DFT results

Compound, Case, Functional, Remark, Result
"SiOCN (amorphous, 11 at% H, model formula Si40O40N18C10H14)", "reaction Si-O + H2S → Si-SH + H-O of one molecule with one Si-O bond, for one 1.63 Å Si–O bond chosen for its low-energy transition state, attacked Si coordinated by 4 O, leaving O by 2 Si, Si–O–Si angle 144°", PBE0-D3(BJ) on r2SCAN+rVV10 geometries, "barely checked against measurements; the glass is a bond-switching model; probably about 0.2 eV too low, to judge by coupled cluster on molecules", reaction barrier measured from the free molecule and the empty glass 0.90 eV; barrier to reaction from the molecule's energetically most favourable state beside the bond 1.57 eV
P2O5-SiO2 glass with an atomic ratio Si:P of 8:1 (model composition Si32P4O74), "reaction P-O + HBr → P-Br + H-O of one molecule with one P-O bond, single representative site, bond length 1.54 Å, bond angle 157° at the leaving O, nearest neighbors 4 O for the attacked P and 1 P and 1 Si for the leaving O", r2SCAN on r2SCAN+rVV10 geometries, "barely checked against measurements; the glass is a bond-switching model; probably about 0.2 eV too low, to judge by coupled cluster on molecules", reaction barrier measured from the free molecule and the empty glass 2.41 eV; barrier to reaction from the molecule's energetically most favourable state beside the bond 2.51 eV
non-crystalline GeSe, "reaction Ge-Se + CH3OH → Ge-OCH3 + H-Se of one molecule with one Ge-Se bond, site-averaged over 3 representative bonds", r2SCAN on r2SCAN+rVV10 geometries, "barely checked against measurements; a learned potential made the glass; probably about 0.2 eV too low, to judge by coupled cluster on molecules; many such bonds gave no path; at some sites a higher saddle may lie on the way; at some sites it includes a lasting rearrangement of the glass", reaction barrier measured from the free molecule and the empty glass 2.71 eV
α-cristobalite SiO2(101) with 4.9 single silanols per nm², "etch step (*O)3Si(OH) + HF(g) + NH3(g) → (*O)2SiF(OH) + *OH + NH3(g) (HF breaking the Si-O back bond, with NH3 as the proton's relay), 1.63 nm² cell", rev-vdW-DF2//r2SCAN+rVV10, r2SCAN+rVV10 missed its lab check on barriers; a barrierless path may exist; a higher saddle may lie on the way; the saddle covers only a later part of the step, E_TS − E_separated reactants -0.51 eV
"SiO2 (amorphous, Si:OH = 6:1, model formula Si36O75H6)", "reaction Si-OH + HBr → Si-Br + H2O of one molecule with one Si-OH bond, at a representative 1.61 Å Si–O bond, with the attacked Si coordinated by 4 O, and the leaving O by 1 H and 1 Si at 121° to that bond", rev-vdW-DF2 on r2SCAN+rVV10 geometries, "barely checked against measurements; the glass is a bond-switching model; probably about 0.2 eV too low, to judge by coupled cluster on molecules; the highest of 2 saddles; includes a lasting rearrangement of the glass; a higher saddle may lie on the way", reaction barrier measured from the free molecule and the empty glass 1.00 eV